Formula  Space group  Method  Result
magnesium indium chloride (MgInCl3)  Pnma  r2SCAN+rVV10 shifted to the HSE06 gap  refractive index at long wavelengths 2.04; electronic permittivity 4.16; refractive index at 589 nm 2.16; birefringence at long wavelengths 0.117; birefringence at 589 nm 0.243; onset of direct absorption at 1 per μm 2.69 eV
CrPt8  I4/mmm  DFT-r2SCAN  reflectance (450 nm) 65 %; reflectance (550 nm) 70 %; reflectance (633 nm) 72 %; reflectance (650 nm) 73 %
La-Rh-Ag-Sn compound La2Rh3AgSn4  P-4m2  DFT-r2SCAN  mean Bader basin volume (La) 23.2 Å³; mean Bader basin volume (Rh) 23.2 Å³; mean Bader basin volume (Ag) 21.0 Å³; mean Bader basin volume (Sn) 22.0 Å³
zirconium silicide (Zr3Si)  I4/mmm  DFT-r2SCAN  nearest neighbours (Zr–Si) 2.96 Å; nearest neighbours (Zr–Zr) 2.96 Å